Simulation summary

- InGaZnO4 in the amorphous state, O atom (bonded to 2 In and 1 Ga; 3.50 Å from the defect) at interstitial H (charge -1; as a hydroxyl; nearest metals Ga at 2.4 Å, Ga at 2.4 Å, Zn at 2.6 Å, Zn at 3.1 Å and Zn at 3.1 Å): LAK on r²SCAN geometries (remark: such values missed their lab check; a learned potential made the glass; metals trap two of the electrons, and in HSE06 such forms are almost never as stable as charge +1; includes a lasting rearrangement of the glass) NQCC C_Q for ¹⁷O 4.74 MHz